DFT results

CsWMoO6F (P1, triclinic) by HSE06 -> computed least direct gap 4.16 eV
NaBaScWO6 (F-43m, cubic) by HSE06 -> computed least direct gap 3.80 eV, density 6.21 g/cm³, energy above competing phases 33 meV/atom
La2ThHfO7 (Cmcm, orthorhombic) by HSE06 -> computed least direct gap 5.17 eV
CsLaNb2O7 (Pmc21, orthorhombic) by HSE06 -> computed least direct gap 3.75 eV, computed band gap with spin-orbit coupling 3.71 eV
Ca3N2 (Pbcn, orthorhombic) by HSE06 -> computed least direct gap 2.32 eV [expt.: Ca3N2 (α, anti-bixbyite, Ia-3): band gap = 1.55 eV]
CrSiTeO8 (C2221, orthorhombic) by HSE06 -> computed least direct gap 3.63 eV, computed band gap with spin-orbit coupling 3.51 eV
CaLaAlHfO6 (P21) by HSE06 -> computed least direct gap 6.69 eV
Lu2Cr3O12 (Fddd, orthorhombic) by HSE06 -> computed least direct gap 3.29 eV
Cd2Si2SbAs3 (P2221) by HSE06 -> computed least direct gap 1.19 eV, computed band gap with spin-orbit coupling 1.11 eV
K4CaUSi4O14 (P-4n2, tetragonal) by HSE06 -> computed least direct gap 4.24 eV, density 3.46 g/cm³, energy above competing phases -13 meV/atom
KGaPo2 (I4/mcm, tetragonal) by HSE06 -> computed least direct gap 1.19 eV, computed band gap with spin-orbit coupling 0.38 eV
InAl3Sb4 (Pmc21, orthorhombic) by HSE06 -> computed least direct gap 1.32 eV
CaSF (Cmce, orthorhombic) by HSE06 -> computed least direct gap 3.26 eV
InN (R3m, rhombohedral) by HSE06 -> computed least direct gap 0.63 eV, computed band gap with spin-orbit coupling 0.62 eV [expt.: InN (P63mc): band gap = 0.7 eV (approximate); InN (wurtzite, P63mc): band gap = 0.69 eV (0 K)]
UPtGe (R3m, rhombohedral) by HSE06 -> computed least direct gap 0.86 eV
VO(AsO4) (P4/n) by HSE06 -> computed least direct gap 3.89 eV, computed band gap with spin-orbit coupling 3.81 eV